DFT results

GaN, F_N-Cd_Ga complex, charge 0, spin 1/2, about C1 symmetry, nucleus: Ga with 3 N at 1.94 to 1.96 Å, with the most spin by HSE06 hybrid DFT (remark: this charge is never the stable one) -> quadrupole coupling eQVzz/h of ⁶⁹Ga 35.3 MHz, field-gradient asymmetry η 0.28, net spin on the atom (in its Voronoi cell) 0.314 electrons, net s spin on the atom (in its PAW sphere) 0.083 electrons, net p spin on the atom (in its PAW sphere) 0.118 electrons, net d spin on the atom (in its PAW sphere) 0.005 electrons